With VASP (PBE-D3), we obtain for Cd(fluoropyrazine)(pyrazine)TaOF5 a free diameter of the channel bottleneck of 3.73 Å, a magnitude of the CO2 adsorption energy of 44.4 kJ mol⁻¹ and a magnitude of the C2H2 adsorption energy of 49.4 kJ mol⁻¹.